First-principles data

| compound | case | theory | shortest bond length between an O atom of the adsorbate and an Ir atom of the surface [Å] |
|---|---|---|---|
| EtOH adsorbed on Ir(111), with a quarter layer of O in fcc hollows (2×2) | intact molecule, surface coverage 0.98 nm^-2 | vdW-DF2 | 2.40 |